Simulation summary

| Formula | Symmetry | System | Method | Remark | Electron work function [eV] |
|---|---|---|---|---|---|
| hexagonal TaRuGe | P-6m2 | (11-20) slab, 6.4 Å film | GAM | - | 4.4 |
| tetragonal Sr$_3$BiS$_4$ | I4/mmm | (100) slab, 15.0 Å film | r²SCAN | doubtful | 2.1 |
| tetragonal WNi$_4$ | I4/m | (101) slab, 9.0 Å film | HSE06 | - | 4.7 |
| BaIr2Sn2 | P4/nmm | (100) surface, 9.1 Å film | HSE06 | - | 3.6 |
| tetragonal MoRu$_3$Al$_2$ | P4/mmm | (101) slab, 8.5 Å film | vdW-DF3-opt2 | - | 4.5 |
| Sr2MgZn | P4/mmm | (110) surface, 11.0 Å film | rev-vdW-DF2 | - | 2.7 |
| orthorhombic Zr$_2$InAl | Pmmm | (110) slab, 5.0 Å film | PBEsol | - | 4.2 |
| monoclinic Ti$_3$Al$_7$ | C2/m | (110) slab, 15.0 Å film | LDA | - | 4.1 |
| Hf$_2$CoNi$_6$ | - | (001) slab, about 12 Å thick (on the ordered crystal's own axes), with Pd for the outermost Ni | HSE06 | doubtful | 4.6 |
| orthorhombic CaMg$_2$Ir | Cmcm | (100) slab, 10.6 Å film | HSE06 | - | 3.4 |
| monoclinic HfTiVSe$_6$ | Cm | ultrathin sheet, 1 layer | HSE06+D3(BJ) | - | 6.2 |
| hexagonal ZrPdAg | P6$_3$/mmc | (11-20) slab, 9.4 Å film | HSE12s | - | 4.0 |